Simulation summary

r2SCAN predicts that the (111) surface of NiB (Cmcm) (no spin) has a surface energy per unit area of 1.69 J m⁻².

r2SCAN predicts that MnCuAl$_2$(114) surface (I4/mmm) has a surface energy per unit area of 1.39 J m⁻².

r2SCAN gives the (02-21) surface of SrAl2As2O7 (R-3) (remark: may be polar) a surface energy per unit area of 0.93 J m⁻².

r2SCAN gives Sc$_3$GaO$_6$(0001) surface (R$\bar{3}$) a surface energy per unit area of 1.58 J m⁻².

r2SCAN gives Sc$_6$Ni$_2$Rh(111) surface (Immm) (no spin) a surface energy per unit area of 1.51 J m⁻².

r2SCAN predicts that BaLa$_2$Se$_4$(110) surface (I$\bar{4}$2d) has a surface energy per unit area of 0.63 J m⁻².

r2SCAN predicts that the (010) surface of beta-Ga2Se3 (Cc) has a surface energy per unit area of 0.38 J m⁻².

r2SCAN gives LiTiO$_2$(001) surface (I4$_1$/amd) a surface energy per unit area of 0.99 J m⁻².

r2SCAN gives the (111) surface of CdCrO4 (Cmcm) (no spin) a surface energy per unit area of 0.57 J m⁻².

r2SCAN predicts that Mn$_2$CoAl$_2$B$_2$(170) surface (Cmmm) has a surface energy per unit area of 2.45 J m⁻².

r2SCAN predicts that FeCrO$_3$(11$\bar{2}$3) surface (R3c) has a surface energy per unit area of 1.74 J m⁻².

r²SCAN+rVV10 predicts that the (110) surface of MgHgCd2S4 (I-42m) has a surface energy per unit area of 0.58 J m⁻².

PBEsol gives the (103) surface of Mg2Ni2H5 (P4/mmm) (no spin) a surface energy per unit area of 0.90 J m⁻².

r²SCAN+rVV10 predicts that In$_4$SbAs$_3$(100) surface (P$\bar{4}$3m) has a surface energy per unit area of 0.78 J m⁻².

r2SCAN predicts that Mn$_3$Al$_2$B$_2$(150) surface (Cmmm) has a surface energy per unit area of 2.19 J m⁻².

r2SCAN gives Ca$_5$Si$_3$(102) surface (I4/mcm) a surface energy per unit area of 0.82 J m⁻².